First-principles data

According to DFT-r2SCAN, antipolar orthorhombic (Pbca) ZrO2 with Al on 12.5% of the cation sites and compensating vacancies on 3.12% of the O sites, with the dopants filling adjacent cation planes in turn, normal to the polar phase's a axis (stress-free, Zr28Al4O62 cell) (remark: not checked against measurements) has a pseudocubic short-axis length of 5.034 angstrom, an intermediate pseudocubic lattice parameter of 5.078 angstrom and a longest cell edge in the pseudocubic setting of 5.194 angstrom. According to DFT-HSE06, cation–anion co-doped tetragonal Hf0.5Zr0.5O2 (P42/nmc) with La on 6.25% of cation sites and H on 3.12% of anion sites (stress-free, one quasi-random Hf15Zr15La2O62H2 cell) (remark: not checked against measurements; the tetragonal cell is distorted, and is tetragonal only on average) has a pseudocubic short-axis length of 5.107 angstrom, an intermediate pseudocubic lattice parameter of 5.120 angstrom and a longest cell edge in the pseudocubic setting of 5.224 angstrom. According to DFT (LDA), the antipolar o-phase of Hf0.5Zr0.5O2 with space group P 2_1/b 2_1/c 2_1/a (Pbca) (clamped to the polar phase's (101) plane at -3% biaxial strain, in its own lowest orientation, one quasi-random Hf16Zr16O64 cell) (remark: not checked against measurements) has a pseudocubic short-axis length of 4.847 angstrom, an intermediate pseudocubic lattice parameter of 4.996 angstrom and a longest cell edge in the pseudocubic setting of 5.189 angstrom. At the DFT-PBEsol level, the antipolar Pbca phase of Hf0.5Zr0.5O2 with Y and W substituted on 6.25% and 3.12% of the cation sites, respectively (stress-free, one quasi-random Zr15Hf14Y2WO64 cell) (remark: not checked against measurements) shows a pseudocubic short-axis length of 5.021 angstrom, an intermediate pseudocubic lattice parameter of 5.073 angstrom and a longest cell edge in the pseudocubic setting of 5.240 angstrom. According to DFT (LDA), cerium-doped Hf0.5Zr0.5O2, antipolar orthorhombic phase (Pbca), dopant concentration 12.5% of cation sites (clamped to the polar phase's (111) plane at +2% biaxial strain, in its own lowest orientation, one quasi-random Hf14Zr14Ce4O64 cell) (remark: not checked against measurements) has a pseudocubic short-axis length of 5.086 angstrom, an intermediate pseudocubic lattice parameter of 5.111 angstrom and a longest cell edge in the pseudocubic setting of 5.264 angstrom. At the DFT-PBEsol level, non-polar orthorhombic (Pbcn) HfO2 with Sr on 3.12% of the cation sites, compensating vacancies on 1.56% of the O sites and uncompensated vacancies on 3.12% of the O sites (stress-free, one quasi-random Hf31SrO61 cell) (remark: not checked against measurements; an electronic state is unsure) shows a pseudocubic short-axis length of 4.936 angstrom, an intermediate pseudocubic lattice parameter of 5.190 angstrom and a longest cell edge in the pseudocubic setting of 5.663 angstrom. According to DFT-PBEsol, the antipolar Pbca phase of Hf0.5Zr0.5O2 with Al and Ta substituted on 6.25% and 6.25% of the cation sites, respectively (clamped to the polar phase's (001) plane at 0% biaxial strain, in its own lowest orientation, one quasi-random Hf14Zr14Al2Ta2O64 cell) (remark: not checked against measurements) has a pseudocubic short-axis length of 4.969 angstrom, an intermediate pseudocubic lattice parameter of 4.996 angstrom and a longest cell edge in the pseudocubic setting of 5.243 angstrom. According to DFT-r2SCAN, antipolar Pbca-ZrO2 with 3.12% of the host cations replaced by zinc and 1.56% of the oxygen sites left vacant to compensate (clamped to the polar phase's (111) plane at -2% biaxial strain, in its own lowest orientation, one quasi-random Zr31ZnO63 cell) (remark: not checked against measurements) has a pseudocubic short-axis length of 5.018 angstrom, an intermediate pseudocubic lattice parameter of 5.076 angstrom and a longest cell edge in the pseudocubic setting of 5.233 angstrom. According to DFT-r2SCAN, Hf0.5Zr0.5O2 (polar orthorhombic Pca2₁) doped with La on 12.5% of the cation sublattice and charge-balanced by vacancies on 3.12% of O sites (clamped to the polar phase's (001) plane at 0% biaxial strain, in its own lowest orientation, one quasi-random Hf14Zr14La4O62 cell) (remark: not checked against measurements) has a pseudocubic short-axis length of 5.125 angstrom, an intermediate pseudocubic lattice parameter of 5.173 angstrom and a longest cell edge in the pseudocubic setting of 5.308 angstrom. At the DFT (LDA) level, P42/nmc tetragonal HfO2, Ho on 18.8% of cation sites, compensating O vacancies on 4.69% of O sites (stress-free, one quasi-random Hf26Ho6O61 cell) (remark: not checked against measurements; the tetragonal cell is distorted, and is tetragonal only on average; nearer to cubic than to tetragonal) shows a pseudocubic short-axis length of 5.056 angstrom, an intermediate pseudocubic lattice parameter of 5.069 angstrom and a longest cell edge in the pseudocubic setting of 5.082 angstrom. At the DFT-r2SCAN level, antipolar orthorhombic (Pbca) HfO2 with Gd on 6.25% of the cation sites and compensating vacancies on 1.56% of the O sites (clamped to the polar phase's (001) plane at 0% biaxial strain, in its own lowest orientation, one quasi-random Hf30Gd2O63 cell) (remark: not checked against measurements) shows a pseudocubic short-axis length of 5.049 angstrom, an intermediate pseudocubic lattice parameter of 5.083 angstrom and a longest cell edge in the pseudocubic setting of 5.267 angstrom. According to DFT-HSE06, monoclinic (P21/c) Hf0.5Zr0.5O2 with Pr on 12.5% of the cation sites and compensating vacancies on 3.12% of the O sites (stress-free, one quasi-random Hf14Zr14Pr4O62 cell) (remark: not checked against measurements) has a pseudocubic short-axis length of 5.206 angstrom, an intermediate pseudocubic lattice parameter of 5.240 angstrom and a longest cell edge in the pseudocubic setting of 5.358 angstrom. At the DFT-r2SCAN level, the antipolar Pbca phase of HfO2 with Y and V substituted on 6.25% and 6.25% of the cation sites, respectively (stress-free, one quasi-random Hf28Y2V2O64 cell) (remark: not checked against measurements) shows a pseudocubic short-axis length of 5.003 angstrom, an intermediate pseudocubic lattice parameter of 5.066 angstrom and a longest cell edge in the pseudocubic setting of 5.222 angstrom. According to DFT-r2SCAN, antipolar orthorhombic (Pbca) HfO2 with Be on 3.12% of the cation sites and compensating vacancies on 1.56% of the O sites (clamped to the polar phase's (001) plane at -2% biaxial strain, in its own lowest orientation, one quasi-random Hf31BeO63 cell) (remark: not checked against measurements) has a pseudocubic short-axis length of 4.944 angstrom, an intermediate pseudocubic lattice parameter of 5.143 angstrom and a longest cell edge in the pseudocubic setting of 5.225 angstrom. At the r²SCAN+rVV10 level, the antipolar Pbca phase of HfO2 with Sr and Mo substituted on 3.12% and 3.12% of the cation sites, respectively (stress-free, one quasi-random Hf30SrMoO64 cell) (remark: not checked against measurements) shows a pseudocubic short-axis length of 5.004 angstrom, an intermediate pseudocubic lattice parameter of 5.062 angstrom and a longest cell edge in the pseudocubic setting of 5.227 angstrom. At the DFT (LDA) level, HfO2 with the monoclinic P21/c structure and dual cation substitution by Y (12.5%) and Mo (6.25%) (stress-free, one quasi-random Hf26Y4Mo2O64 cell) (remark: not checked against measurements) shows a pseudocubic short-axis length of 5.077 angstrom, an intermediate pseudocubic lattice parameter of 5.167 angstrom and a longest cell edge in the pseudocubic setting of 5.220 angstrom. At the DFT-r2SCAN level, HfO2 with the monoclinic P21/c structure and dual cation substitution by Ga (9.38%) and V (9.38%) (stress-free, one quasi-random Hf26Ga3V3O64 cell) (remark: not checked against measurements) shows a pseudocubic short-axis length of 5.075 angstrom, an intermediate pseudocubic lattice parameter of 5.080 angstrom and a longest cell edge in the pseudocubic setting of 5.342 angstrom. According to DFT-PBEsol, antipolar orthorhombic (Pbca) ZrO2 with Sc on 9.38% of the cation sites and V on 9.38% of the cation sites (stress-free, one quasi-random Zr26Sc3V3O64 cell) (remark: not checked against measurements) has a pseudocubic short-axis length of 4.978 angstrom, an intermediate pseudocubic lattice parameter of 5.042 angstrom and a longest cell edge in the pseudocubic setting of 5.210 angstrom. At the DFT-r2SCAN level, the antipolar Pbca phase of HfO2 with 1.56% of anion sites occupied by C and 1.56% of O sites left vacant for charge compensation (stress-free, Hf32CO62 cell) (remark: not checked against measurements) shows a pseudocubic short-axis length of 5.011 angstrom, an intermediate pseudocubic lattice parameter of 5.084 angstrom and a longest cell edge in the pseudocubic setting of 5.232 angstrom. According to DFT-r2SCAN, Hf0.5Zr0.5O2 (polar orthorhombic Pca2₁) doped with Sr on 3.12% of the cation sublattice and charge-balanced by vacancies on 1.56% of O sites (clamped to the polar phase's (111) plane at +1% biaxial strain, in its own lowest orientation, one quasi-random Zr16Hf15SrO63 cell) (remark: not checked against measurements) has a pseudocubic short-axis length of 5.080 angstrom, an intermediate pseudocubic lattice parameter of 5.118 angstrom and a longest cell edge in the pseudocubic setting of 5.299 angstrom. According to r²SCAN+rVV10, antipolar Pbca-Hf0.5Zr0.5O2 with 3.12% of the host cations replaced by zinc and 1.56% of the oxygen sites left vacant to compensate (clamped to the polar phase's (001) plane at 0% biaxial strain, in its own lowest orientation, one quasi-random Zr16Hf15ZnO63 cell) (remark: not checked against measurements) has a pseudocubic short-axis length of 5.038 angstrom, an intermediate pseudocubic lattice parameter of 5.064 angstrom and a longest cell edge in the pseudocubic setting of 5.243 angstrom. At the r²SCAN+rVV10 level, P42/nmc tetragonal Hf0.5Zr0.5O2, Ho on 12.5% of cation sites, compensating O vacancies on 3.12% of O sites (stress-free, one quasi-random Hf14Zr14Ho4O62 cell) (remark: not checked against measurements) shows a pseudocubic short-axis length of 5.108 angstrom, an intermediate pseudocubic lattice parameter of 5.111 angstrom and a longest cell edge in the pseudocubic setting of 5.150 angstrom. At the DFT-PBEsol level, antipolar Pbca-HfO2 with 12.5% of the host cations replaced by scandium and 3.12% of the oxygen sites left vacant to compensate (clamped to the polar phase's (001) plane at 0% biaxial strain, in its own lowest orientation, one quasi-random Hf28Sc4O62 cell) (remark: not checked against measurements) shows a pseudocubic short-axis length of 5.027 angstrom, an intermediate pseudocubic lattice parameter of 5.054 angstrom and a longest cell edge in the pseudocubic setting of 5.202 angstrom. At the r²SCAN+rVV10 level, the non-polar Pbcn phase of HfO2 with 3.12% of the cations replaced by Sc and 3.12% by V (stress-free, one quasi-random Hf30ScVO64 cell) (remark: not checked against measurements) shows a pseudocubic short-axis length of 4.890 angstrom, an intermediate pseudocubic lattice parameter of 5.185 angstrom and a longest cell edge in the pseudocubic setting of 5.703 angstrom.